Calculated properties

crystal; symmetry; functional; result
TiSnO4; P2/c; r2SCAN+rVV10; net magnetic moment μ 0.00 μ_B/atom
Ba2RuO6; Fm-3m; r²SCAN; V/N 15.1 Å3/atom
Zr3GaBiN2; P21/m; r²SCAN; V/N 16.7 Å3/atom
VWSn; P4/nmm; r²SCAN; V/N 18.8 Å3/atom